DFT results

Task: estimate the PBE0-D4//rev-vdW-DF2 result for solid Sn(C4H9)2(C4H6S2) (C4H9 has SMILES [CH2-]CCC, C4H6S2 has SMILES CC([S-])=C(C)[S-]) (molecular crystal, space group P-1, 4 formula units per primitive cell) (remark: the same calculation in rev-vdW-DF2 missed its lab check on differences between like compounds).
Answer: vibrationless sublimation energy Δ_subE at 0 K 122.8 kJ mol⁻¹, subl. enthalpy (298 K, ΔE_static − 2RT approximation) 117.8 kJ mol⁻¹ and D4 contribution to ΔE_sub (static) 127.3 kJ mol⁻¹

Task: estimate the HSE result for interstitial oxygen in amorphous indium gallium oxide (In:Ga = 3:1) (at a site where it relaxes in charge state 0 to a peroxide ion, with O–In bonds of 2.12 and 2.24 Å on one O and 2.20 and 2.28 Å on the other) (remark: a learned potential made the glass; not checked against measurements, and a related check on crystals missed; the RPA puts such levels lower in energy; one site in one model).
Answer: charge-state transition level (0/2-) under the CBM 0.48 eV

Task: estimate the rev-vdW-DF2//r²SCAN+rVV10 result for the ligand transfer F* + AlCl(CH3)2 → Cl* + AlF(CH3)2, which hands Cl to a top Ga atom (originally bonded to 3 F and 2 O; already with 2 Cl in place of as many F) on fluorinated β-Ga2O3(010) with 11.6×10¹⁴ F/cm² (surface unit cell of 1.37 nm²) (remark: not checked against measurements; other bonds change too; the ligand ends on another atom; the surface is metastable, as it has a lower form).
Answer: ΔE_r from isolated reactants to desorbed products -0.58 eV and desorption energy of the product molecule 0.89 eV

Task: estimate the LAK on r²SCAN geometries result for interstitial H (charge 0; as H on metal; nearest metals Zn at 1.8 Å, Zn at 2.3 Å, Zn at 2.4 Å, Ga at 2.7 Å and Ga at 2.8 Å) in amorphous gallium-zinc oxide (1:2 Ga:Zn) (remark: not checked against measurements; a learned potential made the glass; the structure isn't a minimum in HSE06; this form is never the stable one in HSE06).
Answer: square root of the second central moment of the full EPR spectrum due to In, Ga and H hyperfine interactions 18.1 mT, root-mean-square width of the entire electron spin resonance spectrum arising from indium, gallium and hydrogen hyperfine interactions (neglecting the nucleus that broadens it most) 2.1 mT and spin participation ratio (as a fraction of a cell of about 160 atoms) 0.030

Q: What does transition-state theory on ωB97M-V//r²SCAN+rVV10 give for the reaction O-H* + Ge2H6 → O-GeH3* + GeH4 on SiOCH, modeled as methylated amorphous SiO2 with 2.8 Si-CH3 and 1.4 OH per nm² (at a gas pressure of 10 Pa, in a 1.45 nm² simulation cell) (remark: r2SCAN+rVV10 missed its lab check on sticking probabilities; one patch of a glass that a learned potential made; the slab may have a lower form; with estimated vibrations)?
A: The log10 of the net turnover frequency in s⁻¹ at 150 °C, neglecting competing reactions is -20.6, the log10 of the net turnover frequency in s⁻¹ at 250 °C, neglecting competing reactions is -16.6, the log10 of the net turnover frequency in s⁻¹ at 350 °C, neglecting competing reactions is -13.8 and the log10 of the net turnover frequency in s⁻¹ at 450 °C, neglecting competing reactions is -11.8.

Task: estimate the r²SCAN result for hydrogen interstitial close to the amorphous Al2O3/amorphous SiO2 interface (1.5 Å from interface 2 in a-SiO2, bonded to 1 O for q = +1 and to 1 Al for q = -1) (remark: one site in one model; one charge is only metastable; the same calculation in HSE06 missed its lab check).
Answer: defect level (+1/0) above E_V of a-Al2O3 4.64 eV

Q: What does GGA-PBEsol give for a single H adatom on the Pt(111) surface (remark: not checked against measurements)?
A: The adsorption energy referenced to the isolated gas-phase atom (negative if bound) is -2.992 eV.

Task: estimate the DFT-LDA result for polar orthorhombic (Pca21) HfO2 with Sc on 3.12% of the cation sites and Ta on 3.12% of the cation sites (stress-free, one quasi-random Hf30ScTaO64 cell, uniform polarization reversal with oxygen crossing the cation planes, through Pbcm) (remark: the same calculation in r2SCAN+rVV10 missed its lab check; real films switch at far lower fields).
Answer: intrinsic E_c from the steepest slope of the path (forward) 18.3 MV/cm and backward intrinsic coercive field (maximum-slope estimate from the switching path) 18.3 MV/cm

Task: estimate the r²SCAN result for an O atom (bonded to 2 In and 1 Zn; 3.18 Å from the defect) at an O vacancy holding one H (charge -1; as H on metal; the missing O was bonded to 1 In, 1 Ga and 1 Zn; nearest metals In at 1.8 Å, Zn at 1.9 Å, Ga at 2.1 Å, In at 2.7 Å and In at 3.5 Å) in InGaZnO4 in the amorphous phase (remark: not checked against measurements; a learned potential made the glass; it may ionize in a larger cell; metals trap two of the electrons, and in HSE06 such forms are almost never as stable as charge +1; without the cell's charged background, about 0.2 eV higher per unit of positive charge; with the core hole its sign may differ).
Answer: initial-state O 1s core-level shift (CLS) from the mean O binding energy in the defect-free film -0.63 eV and initial-state oxygen 1s core-electron binding energy minus that of the same atom without the defect -0.17 eV

Q: What does r²SCAN+rVV10 give for a free-standing (001) slab of polar orthorhombic (Pca21) HfO2 with 6 cation layers (bulk P ∥ c, 1×2 cell, 2 × [OH⁻(ads) on the +P face, H⁺(ads) on the −P face] + 2 La_Hf + 1 V_O per 52 Å² cell, central layers doped) (remark: not checked against measurements; the doped film is only metastable)?
A: The energy to incorporate lanthanum from hexagonal La2O3 while expelling monoclinic HfO2 is 0.189 eV per La.

Q: What does PBEsol ΔSCF on HSE06 geometries give for an O atom (bonded to 1 H at 0.98 Å and 3 In at 2.11 to 2.34 Å; bonded to the added H; 2.3 Å into the amorphous In2O3 from the interface) at an O vacancy with added NH (charge +4; 1.3 Å into the amorphous In2O3 from the interface) in a stack of non-crystalline HfO2 layer over a non-crystalline In2O3 underlayer (remark: atoms' shifts narrowly missed their lab check; one small model of the interface; includes a wider rearrangement of the stack; atoms move off their sites; the passivant doesn't stay bonded at the defect)?
A: The oxygen 1s binding energy minus its average over the interior of the amorphous In2O3 lacking the defect is 2.02 eV, the O 1s initial-state shift with respect to the average binding energy in the interior of the amorphous In2O3 without the defect is 1.21 eV and the core-hole relaxation contribution to the O 1s chemical shift vs. the defect-free a-In2O3 interior average is 0.81 eV.

Q: What does optB88-vdW//rev-vdW-DF2 give for RhCl3 on Si-terminated RhSi(011) in the MnP structure, indexed with b < a < c (remark: the same calculation in rev-vdW-DF2 missed its lab check on binding energies; some starts fell apart, so it may be short-lived)?
A: The adsorption Gibbs free energy ΔG_ads(T, p) at T = 200 °C and p = 10 Pa, harmonic approximation is -3.40 eV, the adsorption Gibbs free energy ΔG_ads(T, p) at T = 300 °C and p = 10 Pa, harmonic approximation is -3.11 eV and the adsorption Gibbs free energy ΔG_ads(T, p) at T = 400 °C and p = 10 Pa, harmonic approximation is -2.83 eV.